DFT results

Formula & Space group & Case & Method & Remark & Result \\
\hline
GaN & P63mc & B on Ga's site at the threading edge (a-type) dislocation, Burgers vector 1/3⟨11-20⟩, line along [0001], glide plane (1-100), core structure: 8 ring, one defect per 10.4 Å of line & r2SCAN meta-GGA & this method missed its lab check in Si & Eb to the dislocation (q = 0, Eb > 0 attractive) 3.69 eV \\
cubic GaAs & F-43m & Ga substituting for As at the Ga-core 60° perfect dislocation, Burgers vector 1/2⟨110⟩, line along ⟨110⟩, glide plane (111), core structure: glide set, with a 5/7 ring and a single period, one defect per 16.0 Å of line & r2SCAN meta-GGA & this method missed its lab check in Si; includes the potential of a charged line, which depends on the cell & defect–dislocation binding energy at midgap EF, q = -2 at the core and q = -1 in the bulk, positive for attraction 1.09 eV; Eb to the dislocation (q = -1, Eb > 0 attractive) 0.93 eV; Eb to the dislocation (q = -2, Eb > 0 attractive) 1.14 eV \\
InP & F-43m & Ge on In's site at the In core of the 90° Shockley partial, Burgers vector 1/6⟨112⟩, line along ⟨110⟩, glide plane (111), core structure: glide set, with the double-period reconstruction, one defect per 16.7 Å of line & r2SCAN meta-GGA & this method missed its lab check in Si; includes the potential of a charged line, which depends on the cell & Eb to the dislocation (q = +1, Eb > 0 attractive) 0.91 eV \\
cubic GaSb & F-43m & O_i at the 30° Sb-core Shockley partial, Burgers vector 1/6⟨112⟩, line along ⟨110⟩, glide plane (111), core structure: glide set, with its core atoms paired along the line, one defect per 17.3 Å of line & r2SCAN meta-GGA & this method missed its lab check in Si & binding energy to the dislocation (positive = attractive) at a Fermi level 0.09 eV above the VBM 0.61 eV; binding energy to the dislocation (positive = attractive) at a Fermi level 0.36 eV above the VBM 0.71 eV \\